DFT results

## rutile (titanium dioxide), substitutional Pd impurity at the Ti site (Pd_Ti), charge -1, spin 1/2, about D2h symmetry, nucleus: Ti with 6 O at 1.87 to 2.00 Å, 3.58 Å from the atom with the most spin, mean of 4 alike
HSE06 results
remark: hardly checked against measurements for such a metal
⁴⁷Ti isotropic hyperfine coupling constant: 1.58 MHz
⁴⁷Ti anisotropic hyperfine coupling b (A∥ = a + 2b): 0.58 MHz

## antiferrodistortive strontium titanate, substitutional Mn impurity at the Ti site (Mn_Ti), charge -1, spin 2, about C1 symmetry, nucleus: Ti with 6 O at 1.83 to 2.04 Å, 3.91 Å from the atom with the most spin
PBEsol on HSE06 geometries results
remark: hardly checked against measurements for such a metal; some of the distortion may be the host's own
⁴⁷Ti isotropic hyperfine coupling constant: -0.81 MHz
⁴⁷Ti anisotropic hyperfine coupling b (A∥ = a + 2b): -0.30 MHz